r2SCAN+rVV10 gives Sr4Ag2C6Se5 (R32) a mass per unit volume of 4.88 g/cm3, an energy relative to the most stable decomposition products of 51 meV per atom, a cohesion energy of 5.44 eV atom⁻¹ and a DOS at the Fermi level of 0.00 per eV per atom.
r2SCAN meta-GGA predicts that Li1 O4 Rb4 Tl1 (I222) has a mass per unit volume of 5.10 g/cm3, an energy relative to the most stable decomposition products of 45 meV per atom and a cohesion energy of 3.08 eV atom⁻¹.
r2SCAN meta-GGA gives Cs2Te (Cmcm) a mass per unit volume of 3.58 g/cm3 and a cohesion energy of 2.37 eV atom⁻¹. Experiment gives Cs2Te (Pnma) a density of 4.3 g/cm³ (pycnometric).
r2SCAN meta-GGA predicts that Ag2 Cd1 Zr1 (Fm-3m) has a mass per unit volume of 9.19 g/cm3, an energy relative to the most stable decomposition products of -3 meV per atom, a cohesion energy of 3.22 eV atom⁻¹ and a DOS at the Fermi level of 0.37 per eV per atom.
r2SCAN+U gives Cr1 Mo1 Na2 O4 (R-3m) a mass per unit volume of 4.91 g/cm3 and an energy relative to the most stable decomposition products of 20 meV per atom.
r2SCAN+U+rVV10 gives Cl6 Cr1 Mo1 (Fdd2) a mass per unit volume of 3.18 g/cm3 and an energy relative to the most stable decomposition products of 3 meV per atom.
r2SCAN meta-GGA gives Au4 Sc3 Zn2 (Amm2) a mass per unit volume of 10.58 g/cm3, an energy relative to the most stable decomposition products of 11 meV per atom, a cohesion energy of 3.90 eV atom⁻¹ and a DOS at the Fermi level of 0.69 per eV per atom.
r2SCAN meta-GGA predicts that ZnFe2RuO6 (R3) has a mass per unit volume of 6.02 g/cm3, an energy relative to the most stable decomposition products of 68 meV per atom and a cohesion energy of 4.88 eV atom⁻¹.
optB86b-vdW predicts that RhSiI (P4/nmm) has a mass per unit volume of 5.15 g/cm3 and a DOS at the Fermi level of 0.071 per eV per atom.
r2SCAN+rVV10 gives CsSrCl3 (cesium strontium chloride) (R-3c) a mass per unit volume of 3.12 g/cm3, an energy relative to the most stable decomposition products of 23 meV per atom and a cohesion energy of 4.02 eV atom⁻¹.
r2SCAN meta-GGA predicts that Cs2 F6 Ga1 Sb1 (C2/m) (ISPIN = 1) has a mass per unit volume of 4.32 g/cm3 and a cohesion energy of 3.88 eV atom⁻¹.
r2SCAN meta-GGA predicts that NaFeAs (sodium iron arsenide) (P-62m) has a mass per unit volume of 4.82 g/cm3, an energy relative to the most stable decomposition products of 182 meV per atom, a cohesion energy of 3.10 eV atom⁻¹ and a DOS at the Fermi level of 0.25 per eV per atom.
r2SCAN+U predicts that Cr1 F1 O4 S1 (C2/c) has a mass per unit volume of 3.36 g/cm3.
r2SCAN meta-GGA gives Mo2 N2 Nb1 (P63/mmc) (ISPIN = 1) a mass per unit volume of 9.08 g/cm3, a cohesion energy of 6.15 eV atom⁻¹ and a DOS at the Fermi level of 0.36 per eV per atom.
r2SCAN meta-GGA gives Cu1 Ni2 Pd4 Zn1 (P4/mmm) a mass per unit volume of 10.48 g/cm3, an energy relative to the most stable decomposition products of 61 meV per atom, a cohesion energy of 4.04 eV atom⁻¹ and a DOS at the Fermi level of 0.71 per eV per atom.
r2SCAN+U predicts that Mg1 Mn1 O3 (R-3) has a mass per unit volume of 4.37 g/cm3 and an energy relative to the most stable decomposition products of -17 meV per atom.
r2SCAN meta-GGA gives Au1 Eu1 In4 (Cmcm) a mass per unit volume of 8.98 g/cm3, an energy relative to the most stable decomposition products of -4 meV per atom, a cohesion energy of 3.02 eV atom⁻¹ and a DOS at the Fermi level of 0.33 per eV per atom.
DFT (PBE) predicts that K1 Mg1 P1 (P4/nmm) has a mass per unit volume of 2.06 g/cm3, an energy relative to the most stable decomposition products of -150 meV per atom and a cohesion energy of 2.62 eV atom⁻¹.
DFT (PBE) predicts that Lu2O3 (lutetium sesquioxide) (Fddd) has a mass per unit volume of 8.60 g/cm3, an energy relative to the most stable decomposition products of 176 meV per atom and a cohesion energy of 6.89 eV atom⁻¹. Experiment gives Lu2O3 (Ia-3) a density of 9.4 g/cm³ (powder).
r2SCAN meta-GGA predicts that pyrochlore lanthanum cerate has a mass per unit volume of 6.36 g/cm3, an energy relative to the most stable decomposition products of 15 meV per atom and a cohesion energy of 6.93 eV atom⁻¹.
r2SCAN+U gives graftonite iron(II) orthophosphate (P21/c) a mass per unit volume of 3.92 g/cm3 and an energy relative to the most stable decomposition products of 15 meV per atom. In the lab, Fe3(PO4)2 (sarcopside, P21/c) shows a density of 3.94 g/cm³ (calculated from X-ray cell).
r2SCAN meta-GGA predicts that Fe4CuAl8 (I4/mmm) has a mass per unit volume of 5.13 g/cm3, an energy relative to the most stable decomposition products of 4 meV per atom, a cohesion energy of 4.19 eV atom⁻¹ and a DOS at the Fermi level of 0.13 per eV per atom.
r2SCAN+rVV10 predicts that Br6 Cs2 Ni1 (Fm-3m) has a mass per unit volume of 4.66 g/cm3, an energy relative to the most stable decomposition products of 41 meV per atom and a cohesion energy of 2.87 eV atom⁻¹.
r2SCAN meta-GGA predicts that Be1 Co3 Re2 (P63/mmc) (ISPIN = 1) has a mass per unit volume of 14.18 g/cm3, a cohesion energy of 5.52 eV atom⁻¹ and a DOS at the Fermi level of 1.012 per eV per atom.